## BPSe$_4$ [I222, orthorhombic]
r2SCAN+rVV10 results
density ρ: 3.94 g/cm^3
energy above the lowest-energy combination of other phases: 66 meV atom⁻¹
E$_{coh}$: 3.53 eV atom⁻¹

## lithium zinc vanadate [R3]
r2SCAN+U results
computed minimum direct band gap: 3.83 eV

## half-Heusler AgMgAs
r2SCAN results
density ρ: 5.54 g/cm^3
E$_{coh}$: 2.87 eV atom⁻¹
DOS at the Fermi level: 0.002 per eV per atom

## ErCoB2 [Pnma]
r2SCAN results
shear modulus: 118 GPa
E-modulus: 284 GPa